Calculated properties

DFT-PBEsol run on ScPt₄Al₃ (112̄0) [R3̄m], 8.6 Å film finished: density of states within about 0.2 eV of the Fermi level = 0.417 states/eV per atom
DFT (r2SCAN) run on Si₅C₃ [P3m1], neutral carbon self-interstitial, 32-atom cell finished: largest shift of a host atom = 0.993 Å